First-principles data

DFT-LDA gives a neutral Hf interstitial in MgHfTa2O8 (C2) (24-atom cell, from the pure elements) (remark: doubtful: it includes the strain energy of another functional's geometry) an energy of formation of 1.10 eV. optB88-vdW gives the neutral S vacancy (site 2 of 2) in monoclinic Cu3TeS3Cl (Cm) (referenced to the elemental phases, 32 atoms per supercell, biaxial ε_∥ = +0.5% in (11-20)) (remark: doubtful: it includes the strain energy of another functional's geometry) an energy of formation of 1.34 eV.